Relaxed structures from a DFT study of Ga on Si's site at the Si core of the basal 90° Shockley partial in SiC (P63mc)

They can include metastable forms and reference structures, such as a clean host or a free molecule. Learned potentials proposed many of the starting structures, and made any amorphous part.

The defect in the dipole's cell (C448GaSi447, charge -1), relaxed in r2SCAN:
896
Lattice="19.5304 -20.1947 -1.4829 17.7455 20.1947 1.5496 0 0 12.3107" pbc="T T T"
C 7.012 -2.98 -0.085
Si 5.335 -2.254 -0.105
C 19.105 -17.97 -0.037
Si 20.902 -17.346 -0.037
C 20.985 -15.452 -0.012
C 15.69 -15.425 -0.016
Si 17.463 -14.803 -0.01
Si 22.777 -14.826 -0.005
C 17.5 -12.909 0.012
C 22.815 -12.922 0.021
Si 15.736 -12.277 0.014
Si 21.042 -12.286 0.02
Si 26.389 -12.312 0.044
C 10.429 -10.415 0.025
C 15.736 -10.397 0.033
C 21.052 -10.392 0.04
Si 13.963 -9.78 0.034
Si 19.272 -9.76 0.041
Si 24.619 -9.744 0.048
C 8.648 -7.951 0.006
Si 10.42 -7.358 0.038
C 31.819 -5.319 0.026
Si 6.935 -4.853 -0.033
Si 28.179 -4.574 0.029
C 33.749 -2.812 -0.007
C 28.173 -2.606 -0.008
Si 31.979 -2.152 -0.023
C 26.399 -10.396 0.05
C 13.94 -7.901 0.052
C 19.249 -7.865 0.061
C 24.616 -7.831 0.064
C 29.976 -7.828 0.051
Si 15.696 -7.259 0.061
Si 21.022 -7.229 0.066
Si 26.401 -7.172 0.065
C 10.412 -5.508 0.062
C 15.642 -5.376 0.087
C 20.964 -5.34 0.089
C 26.386 -5.261 0.081
Si 12.139 -4.82 0.085
Si 17.391 -4.728 0.092
Si 22.735 -4.688 0.093
C 12.083 -2.935 0.133
C 17.273 -2.835 0.117
C 22.599 -2.797 0.134
Si 15.48 -2.219 0.126
Si 20.787 -2.188 0.125
Si 26.203 -2.079 0.129
C 20.567 -0.303 0.144
Si 18.767 0.322 0.132
Si 10.32 -2.408 0.157
C 15.252 -0.334 0.154
Si 13.426 0.278 0.199
Si 24.044 0.37 0.196
C 25.839 -0.212 0.304
C 9.897 -0.574 0.453
C 8.309 -0.559 1.1
C 29.62 -0.195 1.299
C 4.44 -2.876 1.446
Si 7.891 -2.392 1.441
Si 2.716 -2.214 1.448
C 2.934 -0.318 1.409
Si 4.761 0.293 1.363
Si 31.409 0.383 1.421
C 4.939 2.183 1.428
Si 6.778 2.768 1.437
Si 18.245 -17.334 1.504
C 23.658 -15.471 1.53
C 18.329 -15.442 1.525
Si 14.832 -14.779 1.527
Si 20.111 -14.812 1.53
C 14.857 -12.895 1.549
Si 7.767 -7.351 1.538
C 7.78 -5.495 1.521
C 31.005 -2.759 1.526
Si 34.676 -2.186 1.523
Si 29.206 -2.053 1.49
C 34.884 -0.292 1.486
Si 36.685 0.333 1.497
C 31.588 2.274 1.497
Si 33.359 2.88 1.51
Si 28.165 3.018 1.525
C 6.82 4.676 1.493
C 28.178 4.87 1.541
Si 29.947 5.449 1.538
C 12.207 9.777 1.55
Si 10.43 10.44 1.543
C 15.801 12.309 1.528
C 21.1 12.284 1.533
Si 17.585 12.932 1.526
Si 22.872 12.887 1.535
Si 12.243 12.975 1.527
C 17.647 14.824 1.504
C 22.909 14.764 1.51
Si 14.102 15.485 1.501
Si 19.437 15.452 1.499
C 19.559 17.349 1.467
Si 17.814 17.995 1.468
C 20.152 -12.914 1.554
C 25.488 -12.945 1.576
Si 13.091 -12.274 1.551
Si 18.383 -12.283 1.555
Si 23.713 -12.293 1.566
C 13.088 -10.406 1.568
C 18.388 -10.395 1.575
C 23.725 -10.389 1.583
Si 11.313 -9.808 1.566
Si 16.613 -9.765 1.576
Si 21.943 -9.753 1.583
Si 27.291 -9.745 1.593
C 11.302 -7.945 1.577
C 16.587 -7.876 1.597
C 21.928 -7.85 1.602
C 27.297 -7.82 1.6
Si 13.054 -7.299 1.593
Si 18.351 -7.243 1.603
Si 23.708 -7.205 1.605
Si 29.08 -7.168 1.587
C 13.018 -5.425 1.62
C 18.291 -5.356 1.627
C 23.664 -5.308 1.627
C 29.096 -5.237 1.573
Si 9.543 -4.918 1.602
Si 14.751 -4.753 1.63
Si 20.052 -4.713 1.632
Si 30.925 -4.659 1.56
Si 25.448 -4.638 1.628
C 10.509 2.085 1.648
C 21.246 2.231 1.649
C 26.429 2.395 1.643
Si 12.303 2.769 1.648
Si 17.699 2.837 1.642
Si 22.986 2.877 1.648
C 12.236 4.672 1.604
C 17.612 4.726 1.613
C 22.918 4.764 1.614
Si 8.627 5.288 1.56
Si 14.02 5.331 1.604
Si 19.378 5.365 1.609
Si 24.661 5.435 1.6
C 8.636 7.219 1.554
C 13.991 7.239 1.579
C 19.338 7.259 1.585
C 24.641 7.306 1.58
C 29.954 7.32 1.559
Si 12.204 7.865 1.569
Si 17.558 7.879 1.579
Si 22.867 7.896 1.581
Si 28.179 7.92 1.563
C 17.55 9.771 1.557
C 22.856 9.769 1.563
Si 15.776 10.407 1.55
Si 21.088 10.397 1.556
Si 26.397 10.38 1.566
C 9.557 -3.087 1.667
C 14.649 -2.86 1.663
C 19.923 -2.821 1.66
C 25.35 -2.74 1.682
Si 12.867 -2.261 1.682
Si 18.121 -2.202 1.659
Si 23.483 -2.157 1.67
C 17.914 -0.316 1.673
C 23.215 -0.276 1.724
Si 16.104 0.308 1.684
Si 21.417 0.337 1.685
C 15.935 2.202 1.652
C 12.575 -0.378 1.765
Si 10.705 0.185 1.892
Si 26.619 0.546 1.883
Si 7.493 0.207 2.747
Si 28.83 0.545 2.804
C 5.621 -0.36 2.873
C 19.105 -17.97 3.04
Si 20.902 -17.346 3.04
Si 6.935 -4.853 3.045
C 7.013 -2.98 2.993
Si 5.335 -2.254 2.973
C 32.239 -0.264 2.974
Si 2.075 0.321 2.956
Si 34.036 0.347 3.019
C 7.686 2.105 2.967
C 2.243 2.213 2.979
C 34.207 2.239 3.046
C 29.008 2.394 3.043
Si 4.056 2.827 2.975
Si 30.766 2.94 3.044
Si 5.93 5.334 3.033
C 14.98 14.84 3.043
C 20.291 14.807 3.043
Si 22.071 15.422 3.04
Si 16.781 15.465 3.039
C 16.902 17.363 3.013
C 20.985 -15.452 3.065
C 15.69 -15.425 3.062
Si 17.462 -14.803 3.068
Si 22.777 -14.826 3.072
C 17.5 -12.909 3.09
C 22.815 -12.922 3.099
Si 15.736 -12.278 3.091
Si 21.042 -12.286 3.097
Si 26.389 -12.313 3.122
C 10.429 -10.416 3.102
C 15.736 -10.398 3.111
C 21.052 -10.391 3.117
C 26.399 -10.397 3.128
Si 13.963 -9.78 3.111
Si 19.273 -9.76 3.118
Si 24.619 -9.745 3.126
C 8.648 -7.951 3.083
C 13.94 -7.901 3.13
C 19.249 -7.864 3.139
C 24.616 -7.83 3.142
C 29.975 -7.827 3.127
Si 10.42 -7.358 3.116
Si 15.696 -7.259 3.139
Si 21.023 -7.229 3.144
Si 26.401 -7.174 3.142
C 10.412 -5.508 3.14
C 31.817 -5.318 3.101
Si 28.181 -4.574 3.11
C 33.742 -2.812 3.067
C 28.173 -2.602 3.075
Si 31.969 -2.152 3.051
Si 9.544 2.693 3.139
C 9.528 4.626 3.118
C 14.934 4.71 3.15
C 25.543 4.835 3.139
C 30.812 4.816 3.072
Si 11.32 5.297 3.133
Si 16.708 5.353 3.146
Si 22.029 5.382 3.148
Si 27.299 5.465 3.092
C 11.31 7.219 3.11
C 16.67 7.252 3.121
C 21.994 7.269 3.123
C 27.294 7.327 3.101
Si 9.53 7.867 3.094
Si 14.884 7.873 3.115
Si 20.218 7.883 3.12
Si 25.519 7.913 3.114
C 9.537 9.787 3.082
C 14.882 9.771 3.092
C 20.207 9.768 3.099
C 25.511 9.775 3.107
Si 13.105 10.417 3.086
Si 18.438 10.403 3.092
Si 23.738 10.386 3.099
C 13.129 12.327 3.068
C 18.459 12.299 3.069
C 23.74 12.26 3.079
Si 14.921 12.944 3.064
Si 20.235 12.918 3.067
C 15.642 -5.376 3.164
C 20.966 -5.338 3.166
C 26.385 -5.256 3.156
Si 12.139 -4.82 3.163
Si 17.39 -4.728 3.17
Si 22.738 -4.689 3.173
C 12.083 -2.934 3.211
C 17.27 -2.835 3.195
C 22.614 -2.797 3.205
Si 10.32 -2.408 3.235
Si 15.479 -2.219 3.204
Si 20.789 -2.188 3.199
Si 26.221 -2.073 3.21
C 15.251 -0.334 3.232
C 20.571 -0.303 3.22
Si 18.768 0.322 3.209
C 13.243 2.17 3.2
C 18.602 2.216 3.185
C 23.864 2.263 3.194
Si 15.018 2.818 3.185
Si 20.356 2.85 3.182
Si 25.569 2.97 3.18
C 20.273 4.738 3.153
Si 13.426 0.278 3.277
Si 24.046 0.369 3.277
C 25.841 -0.214 3.383
C 9.897 -0.574 3.53
C 8.309 -0.559 4.178
C 29.622 -0.196 4.379
Si 4.761 0.293 4.441
C 4.44 -2.876 4.524
Si 7.891 -2.392 4.519
Si 2.716 -2.214 4.526
C 2.934 -0.318 4.486
Si 31.41 0.382 4.501
C 4.939 2.183 4.505
Si 6.778 2.768 4.515
C 19.56 17.349 4.545
Si 17.816 17.995 4.545
C 18.011 19.891 4.518
Si 18.245 -17.334 4.582
C 23.658 -15.472 4.607
C 18.329 -15.442 4.603
Si 14.832 -14.779 4.605
Si 20.111 -14.812 4.608
C 14.857 -12.895 4.627
C 20.152 -12.914 4.631
Si 13.091 -12.274 4.629
Si 18.383 -12.283 4.633
Si 23.713 -12.293 4.644
C 13.088 -10.406 4.646
Si 11.313 -9.808 4.644
Si 7.767 -7.351 4.616
C 7.78 -5.495 4.598
C 29.096 -5.238 4.65
Si 30.926 -4.66 4.637
C 31.006 -2.76 4.603
Si 34.676 -2.186 4.598
Si 29.207 -2.055 4.579
C 34.885 -0.292 4.563
Si 36.685 0.333 4.575
C 31.587 2.274 4.575
Si 33.359 2.88 4.587
Si 28.165 3.017 4.605
C 6.82 4.676 4.571
C 28.178 4.868 4.619
Si 8.627 5.288 4.638
Si 29.947 5.448 4.617
C 8.636 7.219 4.632
C 29.954 7.319 4.637
Si 12.204 7.865 4.647
Si 28.179 7.92 4.641
C 12.207 9.777 4.627
C 17.55 9.771 4.634
C 22.856 9.768 4.641
Si 10.429 10.439 4.62
Si 15.776 10.407 4.628
Si 21.088 10.397 4.634
Si 26.398 10.38 4.644
C 15.802 12.308 4.606
C 21.1 12.284 4.611
Si 17.585 12.931 4.603
Si 22.872 12.887 4.612
Si 12.243 12.975 4.603
C 17.648 14.824 4.581
C 22.909 14.764 4.588
Si 14.101 15.485 4.578
Si 19.437 15.452 4.577
C 25.488 -12.946 4.654
C 18.388 -10.395 4.653
C 23.725 -10.39 4.66
Si 16.613 -9.766 4.654
Si 21.943 -9.753 4.661
Si 27.291 -9.745 4.67
C 11.302 -7.946 4.655
C 16.587 -7.876 4.674
C 21.927 -7.851 4.68
C 27.298 -7.822 4.676
Si 13.054 -7.299 4.671
Si 18.351 -7.243 4.681
Si 23.708 -7.205 4.685
Si 29.081 -7.17 4.664
C 13.018 -5.425 4.698
C 18.292 -5.356 4.704
C 23.664 -5.309 4.705
Si 9.543 -4.918 4.68
Si 14.751 -4.753 4.708
Si 20.052 -4.713 4.71
Si 25.448 -4.641 4.707
C 9.557 -3.088 4.745
C 14.649 -2.86 4.741
C 19.924 -2.821 4.733
C 25.351 -2.743 4.732
Si 18.122 -2.202 4.734
Si 23.484 -2.158 4.749
C 17.915 -0.316 4.75
C 10.509 2.085 4.726
C 15.935 2.202 4.729
C 21.246 2.231 4.726
C 26.429 2.392 4.72
Si 12.303 2.769 4.726
Si 17.7 2.836 4.72
Si 22.986 2.876 4.727
C 12.236 4.672 4.682
C 17.612 4.726 4.69
C 22.918 4.763 4.69
Si 14.02 5.331 4.682
Si 19.378 5.365 4.687
Si 24.662 5.432 4.676
C 13.991 7.239 4.656
C 19.338 7.258 4.662
C 24.641 7.304 4.656
Si 17.558 7.879 4.657
Si 22.868 7.895 4.658
Si 12.867 -2.261 4.76
C 12.575 -0.378 4.843
C 23.215 -0.277 4.802
Si 16.105 0.308 4.762
Si 21.418 0.337 4.763
Si 10.705 0.185 4.97
Si 26.619 0.543 4.97
Si 7.493 0.207 5.824
Si 28.831 0.541 5.887
C 5.621 -0.36 5.951
Si 2.075 0.321 6.034
C 7.686 2.105 6.044
C 19.105 -17.97 6.118
Si 20.902 -17.346 6.118
C 20.985 -15.452 6.143
C 15.69 -15.426 6.14
Si 17.462 -14.803 6.145
Si 6.935 -4.853 6.122
C 7.012 -2.98 6.071
C 33.75 -2.813 6.14
Si 5.335 -2.254 6.051
Si 31.98 -2.154 6.126
C 32.243 -0.264 6.052
Si 34.037 0.348 6.097
C 2.243 2.213 6.057
C 34.207 2.239 6.124
C 29.008 2.392 6.121
Si 4.056 2.826 6.052
Si 30.765 2.94 6.122
C 30.812 4.816 6.15
Si 5.93 5.334 6.111
C 13.129 12.326 6.144
C 18.459 12.299 6.146
Si 14.921 12.944 6.141
Si 20.235 12.918 6.145
C 14.981 14.839 6.119
C 20.291 14.807 6.121
Si 22.071 15.422 6.118
Si 16.781 15.465 6.115
C 16.903 17.363 6.088
Si 22.777 -14.826 6.15
C 17.5 -12.909 6.167
C 22.815 -12.922 6.177
Si 15.736 -12.278 6.169
Si 21.042 -12.286 6.175
Si 26.389 -12.312 6.2
C 10.429 -10.416 6.18
C 15.736 -10.398 6.188
C 21.052 -10.392 6.194
C 26.399 -10.397 6.206
Si 13.963 -9.78 6.189
Si 19.272 -9.76 6.196
Si 24.619 -9.745 6.204
C 8.648 -7.951 6.161
C 13.94 -7.901 6.207
C 19.248 -7.865 6.216
C 24.615 -7.832 6.219
C 29.976 -7.83 6.202
Si 10.42 -7.358 6.193
Si 15.696 -7.259 6.216
Si 21.022 -7.23 6.222
Si 26.401 -7.175 6.219
C 10.412 -5.508 6.218
C 15.642 -5.376 6.242
C 20.963 -5.34 6.243
C 26.387 -5.265 6.23
C 31.82 -5.321 6.176
Si 12.139 -4.82 6.241
Si 17.391 -4.728 6.247
Si 28.181 -4.577 6.19
C 28.177 -2.607 6.156
Si 9.544 2.693 6.216
C 9.528 4.626 6.196
C 14.934 4.71 6.227
C 20.273 4.739 6.23
C 25.543 4.837 6.214
Si 11.32 5.297 6.211
Si 16.709 5.353 6.224
Si 22.029 5.383 6.224
Si 27.299 5.465 6.17
C 11.31 7.219 6.188
C 16.67 7.252 6.199
C 21.994 7.27 6.2
C 27.294 7.327 6.178
Si 9.53 7.866 6.171
Si 14.884 7.872 6.192
Si 20.219 7.884 6.197
Si 25.519 7.912 6.191
C 9.537 9.786 6.159
C 14.883 9.771 6.17
C 20.207 9.768 6.176
C 25.511 9.774 6.184
Si 13.105 10.416 6.163
Si 18.438 10.403 6.169
Si 23.738 10.386 6.177
C 23.74 12.26 6.157
Si 22.735 -4.69 6.253
C 12.083 -2.935 6.289
C 17.273 -2.835 6.272
C 22.601 -2.798 6.276
Si 10.32 -2.408 6.312
Si 15.48 -2.219 6.282
Si 20.788 -2.188 6.274
Si 26.205 -2.083 6.29
C 15.252 -0.334 6.31
C 20.57 -0.303 6.296
Si 18.769 0.322 6.287
C 13.244 2.17 6.278
C 18.602 2.215 6.262
C 23.864 2.265 6.272
Si 15.018 2.817 6.263
Si 20.356 2.85 6.26
Si 25.569 2.973 6.257
Si 13.426 0.278 6.355
Si 24.046 0.368 6.359
C 25.837 -0.216 6.463
C 9.897 -0.574 6.608
C 8.309 -0.559 7.255
C 29.628 -0.201 7.457
Si 4.76 0.293 7.518
C 4.439 -2.876 7.601
Si 7.891 -2.392 7.596
Si 2.716 -2.214 7.604
C 2.934 -0.318 7.564
C 34.884 -0.292 7.641
Si 31.411 0.381 7.578
C 4.939 2.183 7.583
Si 6.778 2.768 7.592
C 6.82 4.676 7.648
C 19.559 17.349 7.622
Si 17.815 17.995 7.622
C 18.01 19.891 7.596
Si 18.245 -17.334 7.659
C 23.658 -15.472 7.685
C 18.329 -15.442 7.681
Si 14.832 -14.779 7.682
Si 20.111 -14.813 7.685
C 14.857 -12.895 7.704
C 20.152 -12.914 7.709
C 25.489 -12.945 7.731
Si 13.092 -12.273 7.706
Si 18.383 -12.284 7.71
Si 23.713 -12.293 7.722
C 13.088 -10.406 7.723
C 18.388 -10.395 7.73
C 23.725 -10.39 7.738
Si 11.313 -9.808 7.722
Si 16.613 -9.766 7.732
Si 21.941 -9.755 7.738
Si 27.291 -9.742 7.749
C 11.302 -7.945 7.733
Si 7.767 -7.351 7.694
Si 13.054 -7.299 7.748
Si 29.082 -7.171 7.74
C 7.78 -5.495 7.676
C 29.103 -5.25 7.723
Si 30.93 -4.662 7.712
C 25.296 -2.783 7.741
C 31.031 -2.764 7.669
Si 34.675 -2.187 7.676
Si 29.236 -2.07 7.657
Si 36.685 0.332 7.652
C 31.588 2.273 7.653
Si 33.359 2.879 7.665
Si 28.163 3.019 7.682
C 28.18 4.871 7.697
Si 8.627 5.288 7.716
Si 29.948 5.449 7.694
C 8.636 7.219 7.71
C 13.991 7.239 7.734
C 19.338 7.258 7.74
C 24.641 7.304 7.734
C 29.955 7.32 7.714
Si 12.204 7.865 7.725
Si 17.558 7.879 7.734
Si 22.868 7.895 7.736
Si 28.18 7.92 7.719
C 12.207 9.776 7.704
C 17.55 9.771 7.712
C 22.856 9.768 7.718
Si 10.43 10.439 7.697
Si 15.776 10.407 7.705
Si 21.088 10.397 7.711
Si 26.397 10.38 7.722
C 15.801 12.309 7.683
C 21.1 12.284 7.689
Si 17.585 12.932 7.681
Si 22.872 12.887 7.69
Si 12.243 12.973 7.68
C 17.647 14.824 7.659
C 22.909 14.764 7.666
Si 14.103 15.484 7.654
Si 19.437 15.452 7.654
C 16.587 -7.876 7.752
C 21.924 -7.855 7.757
C 27.297 -7.818 7.755
Si 18.351 -7.243 7.758
Si 23.704 -7.209 7.763
C 13.018 -5.425 7.776
C 18.292 -5.356 7.781
C 23.656 -5.322 7.783
Si 9.543 -4.918 7.758
Si 14.752 -4.753 7.785
Si 20.053 -4.713 7.788
Si 25.436 -4.638 7.775
C 9.557 -3.088 7.822
C 14.649 -2.86 7.818
C 19.929 -2.821 7.813
Si 12.867 -2.261 7.838
Si 18.125 -2.202 7.813
Si 23.495 -2.167 7.817
C 17.916 -0.316 7.827
Si 16.105 0.308 7.839
Si 21.421 0.335 7.84
C 10.509 2.085 7.804
C 15.936 2.202 7.807
C 21.245 2.23 7.803
C 26.431 2.403 7.791
Si 12.303 2.769 7.803
Si 17.7 2.836 7.797
Si 22.983 2.881 7.804
C 12.236 4.672 7.76
C 17.613 4.726 7.768
C 22.917 4.768 7.766
Si 14.02 5.331 7.759
Si 19.378 5.364 7.764
Si 24.662 5.432 7.753
C 12.575 -0.378 7.92
C 23.214 -0.278 7.881
Si 10.705 0.185 8.047
Si 26.608 0.55 8.057
Si 7.493 0.207 8.902
C 5.621 -0.36 9.029
Si 28.823 0.536 8.957
C 7.012 -2.98 9.148
Si 5.335 -2.254 9.128
C 32.243 -0.264 9.131
Si 2.075 0.321 9.112
C 7.686 2.105 9.122
C 2.243 2.213 9.135
Si 4.056 2.827 9.13
C 19.105 -17.97 9.196
Si 20.902 -17.346 9.196
C 20.985 -15.452 9.22
C 15.69 -15.426 9.217
Si 17.463 -14.803 9.223
Si 22.777 -14.826 9.228
C 17.5 -12.909 9.245
Si 15.736 -12.277 9.247
C 8.648 -7.951 9.239
Si 6.935 -4.853 9.2
C 33.748 -2.813 9.222
C 28.302 -2.648 9.216
Si 31.978 -2.155 9.206
Si 34.037 0.347 9.175
C 34.208 2.238 9.201
C 29.006 2.391 9.199
Si 30.763 2.938 9.2
C 30.812 4.815 9.227
Si 5.931 5.334 9.188
Si 27.299 5.466 9.247
Si 9.53 7.867 9.249
C 9.537 9.788 9.237
C 14.882 9.772 9.248
Si 13.105 10.417 9.241
Si 18.438 10.404 9.247
C 13.129 12.327 9.223
C 18.458 12.299 9.224
C 23.739 12.26 9.234
Si 14.92 12.944 9.219
Si 20.234 12.918 9.223
C 14.98 14.84 9.197
C 20.291 14.807 9.198
Si 22.071 15.422 9.195
Si 16.781 15.465 9.193
C 16.902 17.363 9.167
C 22.815 -12.922 9.254
Si 21.042 -12.287 9.253
Si 26.389 -12.312 9.278
C 10.429 -10.415 9.257
C 15.736 -10.397 9.266
C 21.051 -10.393 9.273
C 26.399 -10.397 9.284
Si 13.963 -9.78 9.266
Si 19.272 -9.76 9.274
Si 24.62 -9.743 9.282
C 13.94 -7.901 9.285
C 19.248 -7.865 9.294
C 24.616 -7.83 9.297
C 29.975 -7.828 9.282
Si 10.42 -7.358 9.271
Si 15.696 -7.259 9.294
Si 21.022 -7.23 9.299
Si 26.4 -7.161 9.298
C 10.412 -5.508 9.295
C 15.643 -5.376 9.32
C 20.964 -5.34 9.322
C 31.819 -5.319 9.257
C 26.386 -5.243 9.311
Si 12.139 -4.82 9.318
Si 17.391 -4.728 9.325
Si 22.738 -4.692 9.328
Si 28.201 -4.567 9.262
C 17.274 -2.835 9.35
C 18.602 2.215 9.34
C 23.852 2.279 9.349
Si 9.545 2.693 9.294
Si 15.019 2.817 9.34
Si 20.356 2.85 9.338
Si 25.567 2.97 9.334
C 9.528 4.626 9.273
C 14.934 4.71 9.305
C 20.273 4.739 9.308
C 25.543 4.837 9.293
Si 11.32 5.297 9.289
Si 16.709 5.353 9.301
Si 22.029 5.383 9.303
C 11.31 7.22 9.265
C 16.67 7.252 9.277
C 21.994 7.27 9.279
C 27.294 7.329 9.256
Si 14.884 7.873 9.27
Si 20.219 7.884 9.275
Si 25.519 7.912 9.269
C 20.207 9.768 9.254
C 25.511 9.774 9.262
Si 23.738 10.386 9.254
C 12.083 -2.935 9.367
C 22.617 -2.8 9.36
Si 10.32 -2.408 9.39
Si 15.481 -2.219 9.359
Si 20.798 -2.189 9.354
Ga 26.266 -2.075 9.361
C 15.252 -0.334 9.387
C 20.571 -0.303 9.375
Si 13.427 0.278 9.432
Si 18.769 0.321 9.364
Si 24.04 0.386 9.438
C 13.244 2.17 9.355
C 25.812 -0.11 9.556
C 9.897 -0.574 9.686
C 8.309 -0.559 10.333
C 29.623 -0.199 10.534
C 2.934 -0.318 10.642
Si 4.76 0.293 10.596
Si 18.245 -17.334 10.737
C 4.439 -2.876 10.679
Si 7.891 -2.392 10.674
Si 2.716 -2.214 10.681
Si 29.234 -2.065 10.72
C 34.884 -0.292 10.719
Si 36.685 0.332 10.73
Si 31.408 0.382 10.655
C 4.939 2.183 10.661
C 31.588 2.273 10.73
Si 6.778 2.768 10.67
Si 33.359 2.879 10.742
C 6.82 4.676 10.726
C 17.647 14.824 10.737
C 22.909 14.764 10.743
Si 14.102 15.485 10.733
Si 19.436 15.452 10.732
C 19.559 17.349 10.7
Si 17.814 17.995 10.7
C 18.01 19.891 10.674
C 23.658 -15.472 10.763
C 18.329 -15.442 10.758
Si 14.833 -14.778 10.76
Si 20.111 -14.813 10.763
C 14.858 -12.895 10.782
C 20.151 -12.914 10.787
C 25.488 -12.945 10.809
Si 13.092 -12.273 10.784
Si 18.383 -12.284 10.788
Si 23.713 -12.293 10.799
C 13.088 -10.406 10.801
C 18.388 -10.395 10.808
C 23.725 -10.389 10.816
Si 11.313 -9.808 10.799
Si 16.613 -9.765 10.809
Si 21.942 -9.754 10.816
Si 27.291 -9.742 10.825
C 11.302 -7.945 10.81
C 16.587 -7.876 10.83
C 21.925 -7.854 10.835
C 27.297 -7.817 10.832
Si 7.767 -7.351 10.771
Si 13.054 -7.299 10.826
Si 18.352 -7.243 10.836
Si 23.705 -7.207 10.838
Si 29.082 -7.168 10.821
C 7.78 -5.495 10.754
C 29.101 -5.245 10.809
Si 9.543 -4.918 10.835
Si 30.929 -4.66 10.795
C 31.029 -2.761 10.769
Si 34.675 -2.186 10.756
Si 28.165 3.024 10.762
C 12.236 4.672 10.837
C 17.613 4.726 10.846
C 22.917 4.768 10.848
C 28.181 4.875 10.775
Si 8.627 5.289 10.793
Si 14.02 5.331 10.837
Si 19.378 5.365 10.842
Si 24.662 5.433 10.831
Si 29.948 5.451 10.771
C 8.636 7.219 10.787
C 13.991 7.239 10.812
C 19.338 7.259 10.817
C 24.641 7.305 10.812
C 29.955 7.322 10.792
Si 12.204 7.865 10.802
Si 17.558 7.879 10.812
Si 22.868 7.895 10.814
Si 28.18 7.92 10.796
C 12.207 9.777 10.782
C 17.55 9.771 10.79
C 22.856 9.768 10.796
Si 10.43 10.44 10.775
Si 15.776 10.407 10.783
Si 21.088 10.397 10.789
Si 26.397 10.38 10.799
C 15.801 12.309 10.761
C 21.1 12.284 10.766
Si 17.585 12.932 10.759
Si 22.872 12.887 10.768
Si 12.242 12.975 10.759
C 13.018 -5.425 10.853
C 18.292 -5.356 10.86
C 23.658 -5.318 10.86
Si 14.752 -4.753 10.863
Si 20.053 -4.713 10.865
Si 25.436 -4.627 10.871
C 9.557 -3.088 10.9
C 14.649 -2.86 10.896
C 19.929 -2.82 10.89
Si 12.867 -2.261 10.915
Si 18.125 -2.202 10.89
Si 23.489 -2.164 10.913
C 17.916 -0.316 10.905
Si 16.105 0.308 10.917
Si 21.416 0.336 10.92
C 10.509 2.085 10.881
C 15.936 2.202 10.884
C 21.244 2.231 10.883
C 26.43 2.421 10.887
Si 12.303 2.769 10.881
Si 17.7 2.836 10.875
Si 22.982 2.882 10.881
C 25.289 -2.771 10.982
C 12.575 -0.378 10.998
C 23.206 -0.277 10.96
Si 10.705 0.185 11.125
Si 26.605 0.568 11.113
Si 7.493 0.207 11.98
Si 28.823 0.546 12.031
C 5.621 -0.36 12.106
C 32.242 -0.263 12.209
Si 2.075 0.321 12.189
C 7.686 2.105 12.2
C 2.243 2.213 12.213
Si 4.056 2.827 12.208
C 16.902 17.363 12.245
Si 34.037 0.348 12.253
C 34.207 2.239 12.279
C 29.01 2.396 12.276
Si 30.766 2.941 12.277
C 30.813 4.817 12.305
Si 5.931 5.334 12.266
Si 27.299 5.467 12.325
C 11.31 7.22 12.343
C 27.294 7.329 12.334
Si 9.53 7.868 12.327
Si 14.884 7.873 12.348
Si 25.519 7.913 12.347
C 9.537 9.788 12.315
C 14.882 9.772 12.325
C 20.207 9.768 12.332
C 25.511 9.774 12.34
Si 13.105 10.417 12.319
Si 18.438 10.404 12.325
Si 23.738 10.386 12.332
C 13.129 12.327 12.301
C 18.458 12.3 12.302
C 23.739 12.26 12.312
Si 14.92 12.945 12.297
Si 20.234 12.918 12.3
C 14.98 14.84 12.276
C 20.291 14.807 12.276
Si 22.071 15.422 12.273
Si 16.78 15.465 12.272
C 13.244 2.17 12.433
C 18.601 2.216 12.419
C 23.864 2.266 12.426
Si 9.545 2.693 12.372
Si 15.018 2.818 12.418
Si 20.355 2.851 12.415
Si 25.567 2.98 12.415
C 9.528 4.626 12.351
C 14.934 4.71 12.383
C 20.273 4.739 12.387
C 25.541 4.843 12.375
Si 11.32 5.297 12.366
Si 16.709 5.353 12.379
Si 22.028 5.384 12.382
C 16.67 7.252 12.354
C 21.994 7.271 12.357
Si 20.218 7.884 12.353
C 18.01 19.891 13.751
